Calculated properties

With hybrid DFT (HSE06), we obtain for Ba$_2$ZnF$_6$ (space group #139) a calculated direct band gap of 8.15 eV, a density ρ of 5.44 g/cm3 and a signed distance to the hull of all other phases (positive above) of 27 meV/atom.

With DFT (r2SCAN), we obtain for AgSiF₅ (space group I4̄, No. 82) a calculated direct band gap of 3.45 eV.

With hybrid DFT (HSE06), we obtain for KBeAs (space group P4/nmm) a calculated direct band gap of 1.65 eV, a density ρ of 3.16 g/cm3 and a signed distance to the hull of all other phases (positive above) of 77 meV/atom.

With hybrid DFT (HSE06), we obtain for TlNdSe$_2$ (space group #166) (remark: 4f levels left out) a calculated direct band gap of 2.45 eV.

Calculations on Rb$_2$VOF$_5$ (space group #107) with hybrid DFT (HSE06) yield a calculated direct band gap of 4.98 eV.

With hybrid DFT (HSE06), we obtain for Ca(OH)F (space group Pnma) a calculated direct band gap of 6.68 eV.

Calculations on PbAs2O6 (space group P-31m) with hybrid DFT (HSE06) yield a calculated direct band gap of 4.24 eV.

Calculations on BiCdSe$_2$Cl (space group #12) with hybrid DFT (HSE06) yield a calculated direct band gap of 2.00 eV.

With hybrid DFT (HSE06), we obtain for K$_2$NbO$_3$(OH) (space group #1) a calculated direct band gap of 4.68 eV.

Calculations on B$_2$CN$_2$ (space group #8) with hybrid DFT (HSE06) yield a calculated direct band gap of 2.14 eV.

With hybrid DFT (HSE06), we obtain for CaSnSiS$_4$ (space group #4) a calculated direct band gap of 2.47 eV.

Calculations on In$_3$AsSe$_2$S (space group #8) with HSE06+D3 yield a calculated direct band gap of 1.48 eV, a density ρ of 5.42 g/cm3 and a signed distance to the hull of all other phases (positive above) of 11 meV/atom.

Calculations on Sr$_3$Zn$_3$Sb$_4$ (space group #220) with DFT (r2SCAN) yield a calculated direct band gap of 0.68 eV and a calculated band gap with SOC of 0.44 eV.

With hybrid DFT (HSE06), we obtain for Ga4SiP2S (space group I-4) a calculated direct band gap of 1.73 eV.

With hybrid DFT (HSE06), we obtain for InGaSe2 (space group P63mc) a calculated direct band gap of 1.23 eV.

Calculations on CsLiBaPbO$_4$ (space group #36) with DFT (r2SCAN) yield a calculated direct band gap of 2.04 eV.

Calculations on RhSbSe (space group #198) with hybrid DFT (HSE06) yield a calculated direct band gap of 1.54 eV.

With hybrid DFT (HSE06), we obtain for LiAlMo$_2$O$_8$ (space group #164) a calculated direct band gap of 5.37 eV.

With hybrid DFT (HSE06), we obtain for rosiaite-type SrSb$_2$O$_6$ a calculated direct band gap of 5.11 eV.

Calculations on K$_2$LuSbSe$_4$ (space group #10) with hybrid DFT (HSE06) yield a calculated direct band gap of 2.02 eV.

Calculations on LiBF$_4$ (space group #82) with r²SCAN+rVV10 yield a calculated direct band gap of 9.41 eV.

With hybrid DFT (HSE06), we obtain for NaBe2F5 (space group C2/c) a calculated direct band gap of 10.47 eV.

Calculations on Ca$_3$AsN (space group #74) with hybrid DFT (HSE06) yield a calculated direct band gap of 1.64 eV.

With hybrid DFT (HSE06), we obtain for KIn(OH)$_4$ (space group #5) a calculated direct band gap of 5.23 eV.

Calculations on BiS$_2$ (space group #12) with hybrid DFT (HSE06) yield a calculated direct band gap of 1.91 eV.

With r²SCAN+D4, we obtain for YOBr (space group #129) a calculated direct band gap of 5.01 eV.

With hybrid DFT (HSE06), we obtain for RuSi2P2 (space group Cc) a calculated direct band gap of 1.44 eV.

Experimentally, CsH (Fm-3m) has a band gap of 4.4 eV (at zero pressure). Calculations on CsH (space group #109) with DFT (r2SCAN) yield a calculated direct band gap of 3.50 eV.

With DFT (r2SCAN), we obtain for KNa3MgCr3O12 (space group C2/c) (no spin) a calculated direct band gap of 2.97 eV.

Calculations on BC2N (space group Amm2) with hybrid DFT (HSE06) yield a calculated direct band gap of 1.82 eV.

With hybrid DFT (HSE06), we obtain for Mg$_2$TaN$_3$ (space group #12) a calculated direct band gap of 2.54 eV.

In experiments on MgSiO3 (R-3), the density is 3.81 g/cm³ (ilmenite, from X-ray cell). In experiments on MgSiO3 (enstatite, Pbca), the band gap is 8.8 eV (300 K, normal-incidence specular reflectance). With hybrid DFT (HSE06), we obtain for akimotoite (MgSiO$_3$) (space group #148) a calculated direct band gap of 8.30 eV, a density ρ of 3.82 g/cm3 and a signed distance to the hull of all other phases (positive above) of 108 meV/atom.